{"compound": "Ti2TaAl3", "space_group": "Cmmm", "system": "-1.2% uniaxial strain along [100]", "method": "r2SCAN meta-GGA", "reflectivity at 589 nm [%]": 50.34, "589 nm refractive index": 2.924, "Im(ñ) at 589 nm": 2.856, "193 nm refractive index": 2.170, "Im(ñ) at 193 nm": 2.461}
{"compound": "Na2SiS3", "space_group": "C2/m", "method": "DFT (PBEsol)", "formation energy per atom [eV per atom]": -1.0}
{"compound": "Nb-Rh compound NbRh2", "space_group": "P63/mmc", "method": "r2SCAN meta-GGA", "volume [Å3/atom]": 15}
{"compound": "VC (vanadium carbide)", "space_group": "P63/mmc", "system": "started as NiAs type", "method": "r2SCAN meta-GGA", "density of states within about 0.2 eV of the Fermi energy [states/eV per atom]": 0.667, "average Fermi velocity [10⁵ m/s]": 2.899}
{"compound": "CoV", "space_group": "Pm-3m", "system": "+0.5% uniaxial strain along [110]", "method": "DFT (PBEsol)", "volume [Å3/atom]": 12}
{"compound": "Lu3NbO7", "space_group": "Pnma", "method": "DFT-LDA", "remark": "doubtful: it includes the strain energy of another functional's geometry", "formation energy per atom [eV per atom]": -3.7}
{"compound": "AuPS2", "space_group": "Pm", "method": "r²SCAN+D3(BJ)", "isotropic shear modulus μ (Hill approximation) [GPa]": 17.63, "Hill-averaged Young's modulus [GPa]": 44.62, "Voigt-Reuss-Hill Poisson ratio ν_VRH": 0.266}
{"compound": "LaScPtNiZn4", "space_group": "Amm2", "method": "DFT-LDA", "computed bandgap energy [eV]": 0.0}
{"compound": "Hf-Ta-Mo compound HfTa4Mo", "space_group": "Amm2", "method": "r2SCAN meta-GGA", "volume [Å3/atom]": 18}
{"compound": "Hf-Nb-Al compound Hf2NbAl", "space_group": "Cmcm", "system": "-3% uniaxial strain along [001]", "method": "rev-vdW-DF2", "computed bandgap energy [eV]": 0.0}
{"compound": "SrCaPt4Sb4", "space_group": "P4mm", "system": "+4.5% biaxial strain in the (001) plane", "method": "WC", "remark": "doubtful", "density of states within about 0.2 eV of the Fermi energy [states/eV per atom]": 0.521}
{"compound": "IrCo2RuSi4 (iridium cobalt ruthenium silicide)", "space_group": "Pmmm", "method": "PET-OMat-S (machine-learned potential)", "remark": "without LO-TO splitting", "highest optical phonon frequency at Γ [cm-1]": 379}
{"compound": "Sr2CdGeN", "space_group": "P21/m", "method": "vdW-DF2", "density of states within about 0.2 eV of the Fermi energy [states/eV per atom]": 0.475}
{"compound": "Li-Ni compound LiNi2", "space_group": "Fd-3m", "method": "DFT (PBEsol)", "minimum optical phonon frequency ω_min at the Γ point (imaginary modes negative) [cm-1]": 105.3}
{"compound": "BaCdZn2", "space_group": "R3m", "method": "DFT (PBEsol)", "volume [Å3/atom]": 26}
{"compound": "PbZrO3 (lead zirconium oxide)", "space_group": "Amm2", "system": "+3% shear strain between [100] and [010]", "method": "DFT (PBEsol)", "me* [m0]": 0.34}
{"compound": "HfH4", "space_group": "C2/c", "system": "at 2 GPa", "method": "rev-vdW-DF2", "computed bandgap energy [eV]": 0.0}
{"compound": "Mo-Ru-Cu compound Mo3Ru2Cu3", "space_group": "R32", "method": "DFT (PBEsol)", "volume [Å3/atom]": 14}
{"compound": "Pb4Ge7C5", "space_group": "Pm", "system": "at 5 GPa", "method": "r2SCAN meta-GGA", "unit cell dimension a [angstrom]": 5.364, "cell length b [angstrom]": 3.159, "lattice parameter c [angstrom]": 17.21, "mass density [g cm⁻³]": 7.957, "⟨dNN⟩ [angstrom]": 2.059, "minimum first-shell coordination distance d_min of C [angstrom]": 1.425}
{"compound": "C3H3IN2O3", "space_group": "P21/m", "system": "at 3 GPa", "method": "r²SCAN+D3(BJ)", "remark": "without LO-TO splitting", "highest optical phonon frequency at Γ [cm-1]": 3228}
{"compound": "HfZr3Sn2As2 (hafnium zirconium tin arsenide)", "space_group": "P3m1", "method": "DFT (PBEsol)", "remark": "without LO-TO splitting", "highest optical phonon frequency at Γ [cm-1]": 271}
{"compound": "SrTl2P2 (strontium thallium phosphide)", "space_group": "P63/mmc", "method": "PET-OMAD-S+D3(BJ) (machine-learned potential)", "formation energy per atom [eV per atom]": -0.4}
{"compound": "ZrSn2S4Se2", "space_group": "C2/m", "method": "rev-vdW-DF2", "volume [Å3/atom]": 24}
{"compound": "V4O9 (vanadium oxide)", "space_group": "Pnma", "system": "+1.5% uniaxial strain along [010]", "method": "DFT-LDA", "density of states within about 0.4 eV of the Fermi energy [states/eV per atom]": 0.309, "electron spin polarization in an energy window around EF [%]": 38.27, "maximum spin magnetic moment on a single atom [Bohr magnetons]": 0.934}